Simulation summary

| Formula | System | Theory | Remark | Result |
|---|---|---|---|---|
| amorphous InGaZnO4 (cooled at 270 K/ps) | O atom (bonded to 1 In, 2 Ga and 1 Zn; 3.51 Å from the defect) at interstitial H (charge -1; as H on metal; nearest metals In at 1.8 Å, Zn at 2.0 Å, Zn at 2.5 Å, Ga at 3.2 Å and Zn at 3.2 Å) | LAK on r2SCAN geometries | such values missed their lab check; a learned potential made the glass; usually not the lowest form at this charge; includes a lasting rearrangement of the glass | C_Q (e²qQ/h) of ¹⁷O 2.59 MHz |
| amorphous In-Ga-Zn-O (In:Ga:Zn = 4:1:1) | O atom (bonded to 4 In; 2.74 Å from the defect) at an O vacancy (charge 0; the missing O was bonded to 4 In; nearest metals In at 1.6 Å, In at 2.0 Å, In at 2.2 Å, In at 2.6 Å and Ga at 3.7 Å) | r2SCAN meta-GGA | such values missed their lab check; a learned potential made the glass; it may ionize in a larger cell; the sign means little, as η is near 1 | C_Q (e²qQ/h) of ¹⁷O -3.35 MHz; quadrupole asymmetry parameter η 0.98 |
| amorphous In-Ga-Zn-O (In:Ga:Zn = 10:1:1) | O atom (bonded to 4 In; 3.02 Å from the defect) at interstitial H (charge -1; as a hydroxyl; nearest metals In at 2.4 Å, In at 2.5 Å, In at 2.5 Å, In at 2.6 Å and In at 3.1 Å) | r2SCAN meta-GGA | such values missed their lab check; a learned potential made the glass; it may ionize in a larger cell; metals trap two of the electrons, and in HSE06 such forms are almost never as stable as charge +1; includes a lasting rearrangement of the glass | C_Q (e²qQ/h) of ¹⁷O -1.69 MHz; quadrupole asymmetry parameter η 0.64 |
| amorphous In-Ga-Zn-O (In:Ga:Zn = 1:1:4) | O atom (bonded to 1 Ga and 3 Zn; 3.63 Å from the defect) at interstitial H (charge +1; as a hydroxyl; nearest metals Zn at 2.5 Å, Zn at 2.5 Å, Zn at 2.6 Å, Zn at 2.7 Å and Ga at 3.2 Å) | LAK on r2SCAN geometries | such values missed their lab check; a learned potential made the glass | C_Q (e²qQ/h) of ¹⁷O 1.90 MHz |
| amorphous In-Ga-Zn oxide (In:Ga:Zn = 2:1:1) | O atom (bonded to 1 Ga and 2 Zn; 2.37 Å from the defect) at interstitial H (charge -1; as H on metal; nearest metals In at 1.7 Å, Zn at 2.3 Å, Ga at 3.0 Å, In at 3.4 Å and In at 3.4 Å) | HSE06 on r2SCAN geometries | such values missed their lab check; a learned potential made the glass; usually not the lowest form at this charge | C_Q (e²qQ/h) of ¹⁷O 6.49 MHz |
| non-crystalline In-Ga oxide of metal composition In:Ga = 3:1 | O atom (bonded to 3 In and 1 Ga; 2.87 Å from the defect) at interstitial H (charge -1; as a hydroxyl; nearest metals In at 2.7 Å, In at 2.7 Å, In at 2.7 Å, Ga at 2.8 Å and In at 3.2 Å) | r2SCAN meta-GGA | such values missed their lab check; a learned potential made the glass; metals trap two of the electrons, and in HSE06 such forms are almost never as stable as charge +1; includes a lasting rearrangement of the glass | C_Q (e²qQ/h) of ¹⁷O 3.39 MHz; quadrupole asymmetry parameter η 0.56 |
| non-crystalline In-Zn oxide of metal composition In:Zn = 1:3 | O atom (bonded to 3 In; to 4 In without the defect; 2.87 Å from the defect) at an O vacancy (charge 0; the missing O was bonded to 2 In and 2 Zn; nearest metals Zn at 1.6 Å, In at 2.0 Å, Zn at 2.2 Å, In at 2.6 Å and Zn at 2.7 Å) | LAK on r2SCAN geometries | such values missed their lab check; a learned potential made the glass; it may ionize in a larger cell | C_Q (e²qQ/h) of ¹⁷O 4.04 MHz |
| amorphous In-Ga-Zn-O (In:Ga:Zn = 1:1:2) | O atom (neighbours Zn at 2.05 Å (which has 4 O), In at 2.18 Å (6 O), In at 2.21 Å (5 O), In at 2.29 Å (5 O); 2.87 Å from the defect) at an O vacancy holding one H (charge +1; as H on metal; the missing O was bonded to 1 In, 1 Ga and 2 Zn; nearest metals Zn at 1.9 Å, Ga at 1.9 Å, In at 2.2 Å, Zn at 2.4 Å and In at 3.4 Å) | HSE06 on r2SCAN geometries | such values missed their lab check; a learned potential made the glass | C_Q (e²qQ/h) of ¹⁷O -2.66 MHz; quadrupole asymmetry parameter η 0.84 |
| amorphous In-Ga-Zn-O (In:Ga:Zn = 3:1:2) | O atom (bonded to 2 In and 1 Ga; 3.17 Å from the defect) at an O vacancy holding one H (charge +1; as H on metal; the missing O was bonded to 3 In; nearest metals In at 2.0 Å, In at 2.0 Å, In at 2.2 Å, Ga at 3.5 Å and Zn at 3.7 Å) | r2SCAN meta-GGA | such values missed their lab check; a learned potential made the glass | C_Q (e²qQ/h) of ¹⁷O 4.82 MHz; quadrupole asymmetry parameter η 0.56 |
| non-crystalline In-Ga oxide of metal composition In:Ga = 1:1 | O atom (bonded to 2 In and 1 Ga; 3.23 Å from the defect) at an O vacancy (charge +2; the missing O was bonded to 2 In and 1 Ga; nearest metals In at 2.2 Å, In at 2.2 Å, Ga at 2.3 Å, Ga at 3.5 Å and Ga at 3.5 Å) | r2SCAN meta-GGA | such values missed their lab check; a learned potential made the glass | C_Q (e²qQ/h) of ¹⁷O 4.60 MHz; quadrupole asymmetry parameter η 0.38 |
| amorphous In-Ga-Zn oxide (In:Ga:Zn = 3:2:1) | O atom (bonded to 3 In and 1 Ga; 2.51 Å from the defect) at interstitial H (charge +1; as a hydroxyl; nearest metals Ga at 2.4 Å, In at 2.6 Å, In at 2.9 Å, In at 2.9 Å and In at 3.1 Å) | LAK on r2SCAN geometries | such values missed their lab check; a learned potential made the glass; includes a lasting rearrangement of the glass | C_Q (e²qQ/h) of ¹⁷O 2.14 MHz |
| amorphous In-Ga-Zn-O (In:Ga:Zn = 3:1:1) | O atom (bonded to 2 In and 2 Zn; 3.41 Å from the defect) at an O vacancy (charge 0; the missing O was bonded to 3 In and 1 Ga; nearest metals In at 1.7 Å, Ga at 1.7 Å, In at 2.6 Å, In at 2.8 Å and In at 3.5 Å) | r2SCAN meta-GGA | such values missed their lab check; a learned potential made the glass; the sign means little, as η is near 1 | C_Q (e²qQ/h) of ¹⁷O -2.96 MHz; quadrupole asymmetry parameter η 0.94 |